First-principles data

Within r2SCAN, O-decorated Σ11 (113)[1-10] STGB of FCC Cu (interstitial solute, areal density 1.18 nm⁻²) is found to have a d_min(O-Cu) of 2.04 Å, a Bader partial charge on the O solute of -1.14 e and an expansion normal to the boundary relative to the clean boundary of 0.05 Å.